Q: What does HISS give for C_O with added H near the a-HfO2/a-InGa3Zn2O8 interface (0.1 Å into the amorphous HfO2 from interface 1) (remark: one site in one model; shallow levels aren't counted; the passivant doesn't stay bonded at the defect; includes a wider rearrangement of the stack; its depth differs with its charge)?
A: The equilibrium charge state for EF = E_VBM of a-InGa3Zn2O8 is 7 e and the equilibrium defect charge in the n-type limit, EF = EC of amorphous InGa3Zn2O8 is 5 e.

Q: What does TASK give for an O vacancy with added N near the interface of amorphous Al2O3 on amorphous InGa3Zn2O8 (0.7 Å into the amorphous Al2O3 from interface 1) (remark: one site in one model; shallow levels aren't counted; the passivant doesn't stay bonded at the defect; includes a wider rearrangement of the stack; a more oxidized form may be more stable; a charge that is stable in HSE06 wasn't tried in r2SCAN)?
A: The equilibrium charge state for EF = E_VBM of a-InGa3Zn2O8 is 5 e.